## hcp Ti, chromium dissolved at low concentration
DFT (r2SCAN) results
remark: it replaces Ti
ΔH_sol (elemental solute reference): 0.60 eV
E_sol at the solubility limit: 0.60 eV
solute-induced volume change: -2.0 Å³ per solute atom
magnetic moment of the solute atom: 3.2 μ_B